{"formula": "PbGe3", "sg": "P-4m2, no. 115", "case": "+1% biaxial strain in the (110) plane, other dimensions held", "xc": "r2SCAN meta-GGA", "average nearest-neighbor distance [angstrom]": 2.577, "shortest Ge–X distance (X in the first shell) [angstrom]": 2.532, "longest center-to-vertex distance in the Ge coordination polyhedron [angstrom]": 2.712}
{"formula": "C7H13ClN2O5", "sg": "P2_1/c, no. 14", "case": "+2.4% shear strain between [001] and [010]", "xc": "rVV10", "average nearest-neighbor distance [angstrom]": 1.196, "shortest C–X distance (X in the first shell) [angstrom]": 1.090, "longest center-to-vertex distance in the C coordination polyhedron [angstrom]": 1.161}
{"formula": "BaSrFe2O6", "sg": "P4/mmm, no. 123", "case": "spins up-up-down", "xc": "DFT (PBEsol)", "average nearest-neighbor distance [angstrom]": 2.072}
{"formula": "BaLa4Y4", "sg": "I4/mmm", "case": "on the lattice of BaSr4Y4", "xc": "DFT (PBEsol)", "average nearest-neighbor distance [angstrom]": 3.682, "mean distance d_avg of the 12 nearest atoms from the La site [angstrom]": 3.795}
{"formula": "Ti12Cu3Ni", "sg": "I4/mmm", "case": "+2% uniaxial strain along [110], other dimensions held", "xc": "r2SCAN meta-GGA", "average nearest-neighbor distance [angstrom]": 2.711, "shortest Ni–X distance (X in the first shell) [angstrom]": 2.646, "longest center-to-vertex distance in the Ni coordination polyhedron [angstrom]": 2.923}
{"formula": "KLiHgAs", "sg": "R3m, no. 160", "xc": "r2SCAN meta-GGA", "remark": "doubtful", "average nearest-neighbor distance [angstrom]": 2.879}
{"formula": "TeBr", "sg": "C2/m, no. 12", "case": "+2.25% shear strain between [010] and [100]", "xc": "r²SCAN+D3(BJ)", "average nearest-neighbor distance [angstrom]": 2.743, "shortest Br–X distance (X in the first shell) [angstrom]": 2.570, "longest center-to-vertex distance in the Br coordination polyhedron [angstrom]": 2.943}
{"formula": "YAgAl", "sg": "P6_3/mmc, no. 194", "case": "on the lattice of YZnAl", "xc": "r2SCAN meta-GGA", "average nearest-neighbor distance [angstrom]": 2.751, "mean distance d_avg of the 3 nearest atoms from the Ag site [angstrom]": 2.555}
{"formula": "TiSb4", "sg": "Ibam", "case": "on the lattice of TiBi4", "xc": "r²SCAN+D3(BJ)", "average nearest-neighbor distance [angstrom]": 2.884, "mean distance d_avg of the 2 nearest atoms from the Sb site [angstrom]": 2.894}
{"formula": "CdHg3Se3Te", "sg": "Amm2, no. 38", "case": "on the lattice of MgHg3Se3Te", "xc": "r2SCAN meta-GGA", "average nearest-neighbor distance [angstrom]": 2.678, "mean distance d_avg of the 4 nearest atoms from the Cd site [angstrom]": 2.678}
{"formula": "La3NbO7", "sg": "Cmcm, no. 63", "case": "+1.2% shear strain between [001] and [100]", "xc": "HSE06 hybrid DFT", "average nearest-neighbor distance [angstrom]": 2.149, "shortest O–X distance (X in the first shell) [angstrom]": 1.980, "longest center-to-vertex distance in the O coordination polyhedron [angstrom]": 2.438}
{"formula": "HfZrSnS3Se3", "sg": "Cm", "case": "on the lattice of HfZrTiS3Se3", "xc": "r²SCAN+D3(BJ)", "average nearest-neighbor distance [angstrom]": 2.561, "mean distance d_avg of the 6 nearest atoms from the Sn site [angstrom]": 2.615}
{"formula": "YAP (yttrium monoaluminate)", "case": "+3% biaxial strain in the (100) plane, other dimensions held", "xc": "r2SCAN meta-GGA", "average nearest-neighbor distance [angstrom]": 2.016, "shortest O–X distance (X in the first shell) [angstrom]": 1.942, "longest center-to-vertex distance in the O coordination polyhedron [angstrom]": 1.960}
{"formula": "Y6AsBi3Sb2", "sg": "C2, no. 5", "case": "+3% uniaxial strain along [100], other dimensions held", "xc": "r2SCAN meta-GGA", "average nearest-neighbor distance [angstrom]": 3.061, "shortest Sb–X distance (X in the first shell) [angstrom]": 3.101, "longest center-to-vertex distance in the Sb coordination polyhedron [angstrom]": 3.182}
{"formula": "BaYBS4", "sg": "C2/m, no. 12", "case": "on the lattice of BaBiBS4", "xc": "HSE06 hybrid DFT", "average nearest-neighbor distance [angstrom]": 2.249, "mean distance d_avg of the 3 nearest atoms from the Y site [angstrom]": 2.752}
{"formula": "LaYMgAl", "sg": "P4mm", "case": "on the lattice of LaYAgAl", "xc": "r2SCAN meta-GGA", "average nearest-neighbor distance [angstrom]": 3.142, "mean distance d_avg of the 13 nearest atoms from the Mg site [angstrom]": 3.419}
{"formula": "indium orthovanadate-III", "case": "+3% biaxial strain in the (001) plane, other dimensions held", "xc": "HSE06 hybrid DFT", "average nearest-neighbor distance [angstrom]": 1.780, "shortest In–X distance (X in the first shell) [angstrom]": 2.162, "longest center-to-vertex distance in the In coordination polyhedron [angstrom]": 2.223}
{"formula": "molybdenum", "case": "-2.25% biaxial strain in the (111) plane, other dimensions held", "xc": "r2SCAN meta-GGA", "average nearest-neighbor distance [angstrom]": 2.676, "shortest Mo–X distance (X in the first shell) [angstrom]": 2.676, "longest center-to-vertex distance in the Mo coordination polyhedron [angstrom]": 2.731}
{"formula": "copper manganite", "sg": "Fd-3m, no. 227", "case": "spins up-up-down-down", "xc": "DFT (PBEsol)", "average nearest-neighbor distance [angstrom]": 1.935}
{"formula": "Sc2Pb", "sg": "P4/nmm, no. 129", "case": "on the lattice of Sc2Sb", "xc": "r2SCAN meta-GGA", "average nearest-neighbor distance [angstrom]": 2.971, "mean distance d_avg of the 9 nearest atoms from the Pb site [angstrom]": 3.032}
{"formula": "Hf2Fe2Ir2InGa", "sg": "P-4m2", "case": "on the lattice of Hf2Fe2Ir2AlGa", "xc": "r2SCAN meta-GGA", "average nearest-neighbor distance [angstrom]": 2.642, "mean distance d_avg of the 8 nearest atoms from the In site [angstrom]": 2.689}
{"formula": "Sc3P2Bi", "sg": "P6_3/mmc, no. 194", "case": "-4.5% uniaxial strain along [0001], other dimensions held", "xc": "r2SCAN meta-GGA", "average nearest-neighbor distance [angstrom]": 2.662, "shortest Sc–X distance (X in the first shell) [angstrom]": 2.588, "longest center-to-vertex distance in the Sc coordination polyhedron [angstrom]": 2.657}
{"formula": "Hg6ZnCd5Se4Te8", "sg": "Fmm2", "case": "+2.4% shear strain between [100] and [010]", "xc": "r2SCAN meta-GGA", "average nearest-neighbor distance [angstrom]": 2.732, "shortest Hg–X distance (X in the first shell) [angstrom]": 2.708, "longest center-to-vertex distance in the Hg coordination polyhedron [angstrom]": 2.837}
{"formula": "Cr7Ge", "sg": "Pm-3", "case": "+2% biaxial strain in the (111) plane", "xc": "r2SCAN meta-GGA", "remark": "doubtful", "average nearest-neighbor distance [angstrom]": 2.310, "shortest Cr–X distance (X in the first shell) [angstrom]": 2.239}